Calculated properties

Q: What does rev-vdW-DF2 give for Ti(C6H6)2 adsorbed on Si-terminated C54-TiSi2(111) precovered with 1.7 C6H6 per nm² (1.82 nm² cell) (remark: this method missed its lab check on clean surfaces; it binds differently on the clean surface)?
A: The ΔE_ads relative to the clean surface (positive = weaker adsorption) is -0.20 eV.

Task: estimate the LAK on r2SCAN geometries result for an O atom (bonded to 2 Ga and 1 Zn; 2.79 Å from the defect) at an O vacancy with one H 2.1 Å away (charge -1; as H on metal; the missing O was bonded to 3 Ga; the metals nearest to the vacant site are Ga at 1.5 Å, Ga at 1.7 Å, Ga at 2.5 Å, Ga at 3.5 Å and Zn at 3.5 Å) in Ga-Zn-O in the amorphous phase (Ga:Zn at. ratio 5:1) (remark: such values missed their lab check; a learned potential made the glass; metals trap two of the electrons).
Answer: ¹⁷O C_Q -4.85 MHz

Task: estimate the transition-state theory with Eckart tunneling on PBE0-D3(BJ)//ωB97X-D3(BJ) result for the gas-phase abstraction Rh(MeCp)(chd) + Br → Rh(cyclo[C(CH2)CHCHCHCH])(chd) + HBr (chd: 1,3-cyclohexadiene) (remark: not checked against measurements).
Answer: log₁₀ of the second-order rate constant (cm³ molecule⁻¹ s⁻¹) in the infinite-pressure limit at 100 °C -10.1, log₁₀ of the second-order rate constant (cm³ molecule⁻¹ s⁻¹) in the infinite-pressure limit at 200 °C -10.4, log₁₀ of the second-order rate constant (cm³ molecule⁻¹ s⁻¹) in the infinite-pressure limit at 300 °C -10.8 and log₁₀ of the second-order rate constant (cm³ molecule⁻¹ s⁻¹) in the infinite-pressure limit at 400 °C -11.1

Q: What does ωB97M-V/SMD//B3LYP-D4 give for the sixth transition state in the aqueous cleavage of the Si-N bond of Si(NH2)2(OH)-N(SiH3)2 (a cluster model of silicon nitride) by HF with H3PO4 (3 further explicit waters, etchant at 1 mol/L, its parts already together, associative path; at this point: 2 H transfers)?
A: The Si(central)–N(leaving) Wiberg index is 0.57, the IAO partial charge of the central Si is 1.78 e and the net atomic charge of the leaving N from IAO population analysis is -1.28 e.

Task: estimate the r²SCAN result for the silicon vacancy at the vacancy-type Frank partial dislocation in elemental silicon in Fd-3m, cubic (Burgers vector 1/3⟨111⟩, line along ⟨110⟩, fault plane (111), core structure: 5/7 ring, with every atom fourfold, one defect per 15.4 Å of line) (remark: this method missed its lab check; may include the metastable core's own relaxation).
Answer: binding energy to the dislocation in charge state 0 (positive = attractive) 2.83 eV, binding energy to the dislocation in charge state +1 (positive = attractive) 3.06 eV and binding energy to the dislocation in charge state -1 (positive = attractive) 2.82 eV

Q: What does HSE06//r2SCAN+rVV10 give for the removal of one surface atom as GeCl4(g) on initially bare Si0.5Ge0.5(100), with buckled dimers (p(2×2)), after adsorbing 6.5 Cl per nm² (1.23 nm² cell) (remark: not checked against measurements; an upper bound; one random arrangement of the alloy)?
A: The removal energy at the easiest site found, with any ligands taken from the surface is 6.33 eV.

Task: estimate the HSE result for a defect pair of P substituting for Si and Ti substituting for Hf in zircon-type hafnium orthosilicate (charge 0, spin 1/2, about C2v symmetry, nucleus: Si with 4 O at 1.63 Å, 3.5 Å from the atom with the most spin, mean of 2 alike) (remark: the isotropic part lacks core polarization).
Answer: ²⁹Si HFC Axx (principal value of smallest magnitude) -3.82 MHz, ²⁹Si A-tensor principal component of second-largest magnitude -3.91 MHz and ²⁹Si principal hyperfine coupling constant of largest magnitude -5.62 MHz

Task: estimate the vdW-DF2 result for N2H4 on unpassivated, bare Pd(111) (molecular adsorbate, areal density 0.95 nm⁻²) (remark: the same calculation in r2SCAN+rVV10 missed its lab check).
Answer: binding energy to the surface (negative if bound) -0.93 eV

Task: estimate the DD-r2SCAN result for a substitutional Se impurity in diamond (carbon) (spin-polarized, total moment 0 μB at charge state +2 and 1 μB at charge state +1) (remark: such values missed their lab check).
Answer: structural relaxation energy of the q = +2 state from the atomic positions of the q = +1 state 0.67 eV, dimensionless Huang–Rhys coupling constant S for the defect relaxing in charge state +2 from its charge +1 geometry 14, effective phonon energy at charge +2, +2/+1 configuration coordinate 49 meV, structural relaxation energy of the q = +1 state from the atomic positions of the q = +2 state 0.53 eV, dimensionless Huang–Rhys coupling constant S for the defect relaxing in charge state +1 from its charge +2 geometry 11 and effective phonon energy at charge +1, +2/+1 configuration coordinate 49 meV

Q: What does r²SCAN give for vanadium disilicide in P6222, hexagonal (C40, [-12-1-3](11-21) shear, all other σij = 0)?
A: The length of the most stretched V–Si bond at 17.5% shear strain is 2.892 angstrom, the length of the most stretched V–Si bond at 21% shear strain is 3.013 angstrom, the length of the most stretched V–Si bond at 22.8% shear strain is 3.080 angstrom and the length of the most stretched V–Si bond at 24.5% shear strain is 3.171 angstrom.

Q: What does HSE give for Li on Ga's site next to Ti on Ga's site in β-Ga2O3 in C2/m (charge +1, spin 1, on the Ga site with 4 O at a mean 1.84 Å and the Ga site with 6 O at a mean 2.00 Å, about C1 symmetry, nucleus: Ga with 4 O at 1.82 to 1.89 Å, 1.89 Å from the atom with the most spin) (remark: the isotropic part lacks core polarization)?
A: The smallest-magnitude principal value of the ⁶⁹Ga hyperfine tensor is -38.1 MHz, the intermediate-magnitude principal value of the ⁶⁹Ga hyperfine tensor is -39.5 MHz and the gallium-69 hyperfine parameter along the principal axis of strongest coupling is -40.4 MHz.

Q: What does rev-vdW-DF2//r2SCAN+rVV10 give for the ligand transfer F* + BCl3 → Cl* + BFCl2, which hands Cl to a top La atom (originally bonded to 9 F; already with 1 Cl in place of as many F) on LaF3(0001) slab (surface area of 1.33 nm² per cell) (remark: not checked against measurements)?
A: The reactant adsorption energy before reaction (negative means binding) is -1.03 eV.

Q: What does r²SCAN give for an O atom (bonded to 2 Ga and 2 Zn; 2.84 Å from the defect) at an O vacancy holding one H (charge +1; as H on metal; the missing O was bonded to 1 In and 2 Ga; nearest metals Ga at 1.9 Å, In at 2.1 Å, Ga at 2.4 Å, Zn at 2.8 Å and In at 3.6 Å) in amorphous 1:2:1 indium-gallium-zinc oxide (remark: not checked against measurements; a learned potential made the glass; without the cell's charged background, about 0.2 eV higher per unit of positive charge; with the core hole its sign may differ)?
A: The initial-state chemical shift of the O 1s binding energy from its mean in the defect-free film is 0.09 eV and the initial-state contribution to the O 1s binding energy shift, referenced to the same atom with no defect present is 0.14 eV.

Task: estimate the LAK + Landauer transport result for O at the symmetric Σ5 (210)[001] tilt GB in W (bcc) (interstitial solute, N/A = 1.11 nm⁻²) (remark: the same calculation in r2SCAN missed its lab check on pure metals' clean boundaries; may not be converged).
Answer: increase in resistance-area product over the clean boundary 0.070 fΩ m², Sharvin-corrected specific resistance 1.66 fΩ m², mean reflection coefficient for electrons 55.4 % and ballistic Landauer conductance per unit area 0.3332 ×10¹⁵ S/m²

Q: What does r2SCAN+rVV10 give for the band of the skeletal bend at N bonded to two C and two Mo (mixed with the symmetric Mo-N stretch of N bonded to two C and two Mo; rock of CH3 bonded to N; the higher in wavenumber of 2 such; one mode per cell) at the reacting site after the step SiMe3(NMe2) → SiMe3* + NMe2* on Mo(110), with half a layer of O in threefold hollows (2×1) (1.1 nm² cell) (remark: the product may have lower forms)?
A: The share of the assigned vibration in the band is 47 %.

Q: What does HSE give for a defect pair of Al substituting for Ti and F substituting for O in antiferrodistortive strontium titanium oxide (charge +1, spin 1/2, on the O site with 4 Sr and 2 Ti at a mean 2.49 Å, about C1 symmetry, nucleus: Al with 5 O at 1.87 to 1.88 Å and 1 F at 2.00 Å, part of the defect, 1.87 Å from the atom with the most spin) (remark: some of the distortion may be the host's own; the isotropic part lacks core polarization)?
A: The ²⁷Al isotropic hyperfine coupling constant is -27.6 MHz and the b(²⁷Al) = (A∥ − A_iso)/2 is -0.56 MHz.